In experiments on LiMnCrF6 (trigonal, P321), the density is 3.698 g/cm³ (X-ray density).
Q: What does r2SCAN meta-GGA give for trigonal LiMnCrF6 (space group P-31c)?
A: The density is 3.80 g/cm³, the energy above competing phases is -22 meV/atom and the cohesive energy is 4.59 eV/atom.

Q: What does r2SCAN meta-GGA give for orthorhombic U3Ir4Ge4 (space group Immm)?
A: The volume is 18.2 Å³/atom.

Q: What does r2SCAN meta-GGA give for Rh3CuGa2 (space group P-3m1)?
A: The volume is 13.2 Å³/atom.

Q: What does DFT (PBE) give for hexagonal Mg5B14 (space group P6/mmm)?
A: The density is 2.67 g/cm³, the energy above competing phases is 67 meV/atom, the cohesive energy is 5.07 eV/atom and the states at Fermi level is 0.12 per eV per atom.

Q: What does r2SCAN meta-GGA give for LuCu3S3 (space group R-3)?
A: The formation energy is -0.98 eV/atom.

Q: What does r2SCAN+rVV10 give for trigonal CsPbBiBr6 (space group P312)?
A: The magnetic moment is 0.00 μB/atom.

Task: estimate the LAK result for CaMgSi (space group Pnma).
Answer: formation energy -0.30 eV/atom

Q: What does BEEF-vdW give for Ti2SnB (space group R-3m)?
A: The density is 6.08 g/cm³ and the states at Fermi level is 0.50 per eV per atom.